Formula  Symmetry  System  Functional  Remark  Result
first transition state of Si-O bond breaking in the aqueous etching of SiO2 by HF (modeled with the Si(OSiH3)2(OH)-OH cluster)  -  3 further explicit waters, etchant at 1 mol/L, associative path; at this point: Si-F forms and H transfer  B3LYP-D4/C-PCM  -  d(Si–O) for the bond to the leaving group 1.667 Å; unsigned wavenumber of the imaginary mode 166 cm-1; r(Si–F, forming) 2.109 Å; angle between the forming bond and the leaving-group bond 82 °
amorphous Ga-Zn-O with Ga:Zn = 1:2  -  O atom (bonded to 1 Ga and 2 Zn; 3.15 Å from the defect) at an O vacancy holding one H (charge -1; as H on metal; the missing O was bonded to 1 Ga and 3 Zn; nearest metals Zn at 1.5 Å, Zn at 1.6 Å, Zn at 1.8 Å, Zn at 2.0 Å and Zn at 3.3 Å)  HSE06 on r2SCAN geometries  such values missed their lab check; a learned potential made the glass; metals trap two of the electrons, and in HSE06 such forms are almost never as stable as charge +1; the sign means little, as η is near 1  ¹⁷O quadrupolar coupling constant C_Q -4.43 MHz
removal of one oxygen atom from an isolated MoOBr3 molecule to leave MoBr3  -  -  CCSD(T)//ωB97X-D3(BJ)  not checked against measurements; some of this molecule's thresholds have a large triples correction  bond dissociation energy (BDE) at 0 K 6.21 eV
wurtzite AlN with Mg on 16.7% of the cation sites and Zr on 16.7% of the cation sites  -  stress-free, one quasi-random Al32Mg8Zr8N48 cell  DFT-LDA  -  static dielectric constant perpendicular to c at fixed strain 9.86; static k value along c at fixed strain 13.53
single gas-phase pair of neutral He and Pt atoms  -  most stable electronic state found, E = 0 for the dissociated atoms  scalar-relativistic Hartree-Fock  not checked against measurements; lacks spin-orbit coupling, which matters here  interaction potential at an internuclear distance of 1.2 Å 6.527 eV; interaction potential at an internuclear distance of 1.3 Å 4.197 eV; interaction potential at an internuclear distance of 1.4 Å 2.866 eV; interaction potential at an internuclear distance of 1.5 Å 2.053 eV; interaction potential at an internuclear distance of 1.6 Å 1.540 eV; interaction potential at an internuclear distance of 1.8 Å 0.838 eV
a-InGaZnO4 model prepared by cooling at 3 K/ps  -  Zn atom (bonded to 4 O; 3.47 Å from the defect) at an O vacancy (charge +2; the missing O was bonded to 1 In, 1 Ga and 1 Zn; nearest metals Zn at 2.3 Å, Zn at 2.8 Å, Ga at 3.0 Å, Ga at 3.0 Å and In at 3.2 Å)  r2SCAN meta-GGA  such values missed their lab check; a learned potential made the glass  ⁶⁷Zn C_Q 22.0 MHz; quadrupole asymmetry parameter η 0.55
surface reaction CH2C_ads → CHC_ads + H_ads on single-crystal Ru(10-15)  -  -  harmonic transition-state theory on RPBE//rev-vdW-DF2  -  log10 k_f(200 °C) in s⁻¹ 10.7; log10 k_f(300 °C) in s⁻¹ 11.1; log10 k_f(400 °C) in s⁻¹ 11.4; log10 k_b (s⁻¹ per site, unit coverages) at 300 °C 5.9
hydroxylated (0001) surface of α-Al2O3 with a bridging OH density of 15.3 nm⁻²  -  reaction O-H* + Hf(NEtMe)4 → O-Hf(NEtMe)3* + HNEtMe (first ligand exchange), 1.37 nm² slab cell  ωB97M-V//r2SCAN+rVV10  r2SCAN+rVV10 missed its lab check on barriers; includes a rearrangement after desorption  maximum uphill energy along the full pathway through desorption, from any state to any later one 0.51 eV
diffusion of the B interstitial or interstitialcy in bulk diamond-cubic Si  -  charge 0  DD-PBE0  not checked against measurements; its electronic state is unsure  diffusion barrier 0.39 eV
SiF(OH)4⁻ (aq)  -  trigonal-bipyramidal geometry, singlet state  B3LYP-D4/C-PCM with no outer waters  -  Si-F distance 1.763 Å; minimum silicon–oxygen bond length to an OH ligand 1.688 Å; longest Si–OH bond 1.746 Å
polar orthorhombic (Pca21) ZrO2 with Gd on 6.25% of the cation sites and compensating vacancies on 1.56% of the O sites  -  (001) film at -3% biaxial strain, one quasi-random Zr30Gd2O63 cell, uniform polarization reversal with oxygen crossing the cation planes, through Pbcm  DFT (PBEsol)  the same calculation in r2SCAN+rVV10 missed its lab check; real films switch at far lower fields  intrinsic E_c from the steepest slope of the path (forward) 18.6 MV/cm; backward-switching intrinsic E_c, from the steepest gradient of the energy–polarization path 15.5 MV/cm
bare Pt(111)  -  reaction MoO2Cl2 → MoO2Cl* + Cl* at a full inhibitor layer of 3-hexyne (bound by hexyne → C6H9* + ½ H2; 3.0 per nm²), 1.67 nm² cell, gas at 10 Pa  transition-state theory on optB88-vdW//r2SCAN+rVV10  not checked against measurements; an unconfirmed saddle; the product can fall back, so it assumes a further step that takes 1 s; with estimated vibrations  base-10 logarithm of the per-site net rate in s⁻¹ at 250 °C, assuming no competing reactions -25.1; base-10 logarithm of the per-site net rate in s⁻¹ at 400 °C, assuming no competing reactions -22.4; base-10 logarithm of the per-site net rate in s⁻¹ at 550 °C, assuming no competing reactions -20.7
gas-phase dissociative ionization e⁻ + TaCl4(dmp) → TaCl3(dmp) + Cl⁺ + 2 e⁻  -  dmp: 3-dimethylaminopropyl  PBE0-D3(BJ)//ωB97X-D3(BJ)  not checked against measurements  0 K thermochemical limit for the reaction 16.77 eV
aqueous [BaF(OH)(H2O)6]  -  square antiprismatic, singlet  B3LYP-D4/C-PCM with 12 explicit outer waters  -  average bond distance r(Ba–F) 2.704 Å; average barium–hydroxide bond distance 2.637 Å; mean Ba–O(water) bond distance 2.934 Å; hydrogen-bond number N_HB (donor: solute, acceptor: outer waters) 11; total number of HBs accepted from the outer solvating waters 8
In-Ga-Zn oxide (amorphous, 10:1:1 metal atomic ratio)  -  O atom (bonded to 4 In; 2.93 Å from the defect) at an O vacancy holding one H (charge +1; as H on metal; the missing O was bonded to 4 In; nearest metals In at 2.2 Å, In at 2.2 Å, In at 2.3 Å, In at 2.3 Å and In at 3.4 Å)  r2SCAN meta-GGA  not checked against measurements; a learned potential made the glass; without the cell's charged background, about 0.2 eV higher per unit of positive charge; with the core hole its sign may differ  initial-state oxygen 1s core-electron binding energy minus its mean value in the film without defects 0.35 eV; change in the atom's initial-state O 1s binding energy on introducing the defect 0.08 eV
Mo/N-terminated β-Mo2N(001) with adsorbed Mo(NH2)(HI)I2  -  -  rev-vdW-DF2  this method missed its lab check; close to its periodic image, so may depend on the cell's size; some starts fell apart, so it may be short-lived  formation energy taking Mo(s), HI(g), NH3(g) and H2(g) as the reference states -5.03 eV
hexagonal aluminium nitride (AlN)  P63mc, No. 186  Cd substituting for Al at a prismatic stacking fault (PSF) on (11-20), 1/2[1-101] translation, in the -1 charge state  r2SCAN meta-GGA  not checked against measurements  segregation energy at the site closest to the fault plane (negative = bound) -0.502 eV
second transition state in the aqueous cleavage of the Si-H bond of Si(SiH3)(NH2)(OH)-H (a cluster model of silicon with nitrogen) by HF2⁻  -  3 further explicit waters, etchant at 1 mol/L, associative path; at this point: Si-O forms and H transfer  ωB97M-V/SMD//B3LYP-D4  -  Wiberg bond order between the central Si and the leaving H 0.82; net atomic charge of the silicon centre from intrinsic atomic orbitals 1.24 e; leaving-hydrogen IAO charge -0.25 e; WBI(Si–O, forming) 0.16
α-quartz silicon(IV) oxide  -  H at an interstitial site neighboring a native O interstitial (H_i–O_i), defect charge of +1  r2SCAN meta-GGA  such values missed their lab check  initial-state O 1s core-level binding-energy shift relative to the perfect crystal (single atom 3.0 Å from the defect center, lower value of the 2 inequivalent sites at that distance) 0.63 eV; initial-state O 1s core-level shift (CLS, binding-energy scale) from pristine bulk for one atom in the shell 3.0 Å from the defect center, higher in value of the shell's 2 site classes 0.93 eV; initial-state O 1s core-level binding-energy shift relative to the perfect crystal (single atom 3.1 Å from the defect center, lower value of the 2 inequivalent sites at that distance) 0.62 eV; initial-state O 1s core-level shift (CLS, binding-energy scale) from pristine bulk for one atom in the shell 3.1 Å from the defect center, higher in value of the shell's 2 site classes 1.25 eV; O 1s XPS binding energy shift from the pristine host (initial-state approximation, one atom 4.0 Å away from the defect center) 1.29 eV
reaction WCp2* + O* → W(Cp)* + cyclo[CH(O)CHCHCHCH]* on W(110)  -  -  harmonic transition-state theory on RPBE//rev-vdW-DF2  the saddle is only one stage's, and another may be higher; DFT didn't follow the whole path  common logarithm of the rate constant of the forward reaction in s⁻¹ per site, at 200 °C and unit coverages -12.3; common logarithm of the rate constant of the forward reaction in s⁻¹ per site, at 300 °C and unit coverages -7.9; common logarithm of the rate constant of the forward reaction in s⁻¹ per site, at 400 °C and unit coverages -4.9; log10 k_b (s⁻¹ per site, unit coverages) at 300 °C 3.6
F-terminated monoclinic HfO2(001) (7.6 bridging F/nm²)  -  Cl atom (bonded to Hf of the surface) of reacted SiMe3Cl (split into C3H9Si (on O) and Cl (on Hf)), areal coverage of 0.95 per square nanometer  HSE06 ΔSCF on r2SCAN+rVV10 geometries  not checked against measurements; one of several forms of this termination; the surface is metastable, as it has a lower form; other products may be lower  Cl 2p3/2 XPS chemical shift from Cl bound to Si in gas-phase chlorotrimethylsilane (TMSCl) -1.66 eV
BuPO3H2 adsorbed on bare α-MoO3(010)  -  coverage 0.77 per nm², intact  r2SCAN+rVV10  -  deformation energy of the surface 1.21 eV; adsorbate distortion energy 0.30 eV; ΔE_int of the deformed adsorbate and slab -2.54 eV; ΔE_c,nl on adsorption (nonlocal dispersion term) -0.52 eV
gaseous Pd(PF3)3⁺  -  doublet, cation of: tris(trifluorophosphine)palladium  ωB97X-D3(BJ)  -  shortest distance from the central palladium atom to a ligand phosphorus atom 2.297 Å; center-to-ligand d_max(Pd–P) 2.333 Å; narrowest P–Pd–P angle 96 °; maximum bond angle θ(P-Pd-P) 167 °
4H-carborundum  -  native C interstitial (C_i), polytype: 4H, defect charge: +1, total spin: 1/2, approx. defect point group: C1  PBEsol on HSE06 geometries  -  net spin magnetization summed over all C sites 0.80 electrons; net spin magnetization summed over all Si sites 0.20 electrons
In-Ga-Zn oxide (amorphous, 2:3:1 metal atomic ratio)  -  O atom (bonded to 3 In; 3.46 Å from the defect) at interstitial H (charge +1; as a hydroxyl; nearest metals Ga at 2.4 Å, In at 2.6 Å, In at 2.9 Å, Zn at 3.0 Å and Ga at 3.1 Å)  HSE06 on r2SCAN geometries  such values missed their lab check; a learned potential made the glass; includes a lasting rearrangement of the glass; the sign means little, as η is near 1  ¹⁷O quadrupolar coupling constant C_Q 4.00 MHz
bare RuAl(110) surface  -  surface Ru atom (bonded to 6 Al and 4 Ru, and to F of the adsorbate; level with the adsorbate-free surface's top heavy atom) beside reacted ClF3 (split into Cl (on Al and Ru), F (on Al and Ru) and 2 × F (on Al)), areal coverage of 1.00 per square nanometer  r2SCAN on r2SCAN+rVV10 geometries  other products may be lower  ground-state QTAIM charge of Ru -1.48 e; Bader charge on Ru in the core-hole state, including the charge of the hole -1.37 e
slab model of the orthorhombic Pbcn ZrO2 (010) surface (free-standing, 4 cation layers)  -  clean slab, indexed to a 5.0 × 5.6 × 5.2 Å bulk cell  r2SCAN+rVV10  not checked against measurements; the Pbcn crystal isn't quite a minimum; it may have no barrier to the lower form; only metastable; the k-mesh can miss a band edge  bulk-referenced electron affinity (average of the two surfaces) 0.11 eV
MoPt2-type Pt2W  -  lattice parameters a < b < c  RPBE + Boltzmann transport with electron-phonon scattering  the same calculation in r2SCAN missed its lab check on Hall coefficients for a constant mean free path; so anisotropic that a polycrystal's value can lie far from the mean  ordinary low-field Hall coefficient R_H for B ∥ a at 295 K (negative for electrons) 4.39 ×10⁻¹⁰ m³/C; ordinary Hall effect (OHE) coefficient in a weak b-axis magnetic field at 295 K (negative for electrons) 2.22 ×10⁻¹⁰ m³/C; ordinary Hall resistivity per unit field ρ_H/B at 295 K for weak B along c (negative for electron-like conduction) 3.63 ×10⁻¹⁰ m³/C; direction-averaged ordinary low-field Hall coefficient R_H at 295 K (negative for electrons) 3.41 ×10⁻¹⁰ m³/C; phonon-limited μ_H at 295 K (from directional averages) 20 cm²/Vs
S substituting for W at the (114)[1-10] symmetric tilt grain boundary in C11b WSi2  -  most stable site, one solute atom per 0.82 nm²  r2SCAN meta-GGA  -  shortest S-Si distance from the solute 2.25 Å; shortest S-W distance from the solute 2.43 Å; net atomic charge of the S solute (Bader) -1.22 e; Voronoi volume V_V of solute S 14.8 Å^3
electron-induced dipolar dissociation of gaseous SbHBr2 into Br⁻ and SbHBr⁺  -  -  B2GP-PLYP-D3(BJ)//ωB97X-D3(BJ)  not checked against measurements  0 K thermochemical limit for the reaction 7.76 eV
shorted MIM capacitor with a wurtzite Al0.67Sc0.33N(0001) dielectric and Al(111) electrodes  -  8 cation planes thick, ordered alloy with zigzag chains of the rarer cation, fcc Al strained to fit the film, abrupt single-domain model, with 1 N removed and 1 O added for each outermost cation at its top interface, polarized toward the top interface  PBEsol on r2SCAN+rVV10 geometries  not checked against measurements; an electrode reconstructed; an electrode reconstructed in the reference capacitor; includes any change in the interface's reconstruction  energy change from the stoichiometric interface (relative to N2 and O2 at 0 K, uncorrected) -2.14 eV per N replaced
F at the Σ11 (113)[1-10] symmetric tilt grain boundary in bcc Mo  -  one solute atom per 0.99 nm²  r2SCAN meta-GGA  this method missed its lab check  minimum segregation energy over all sites, relative to a substitutional site in bulk Mo (negative if bound) -2.75 eV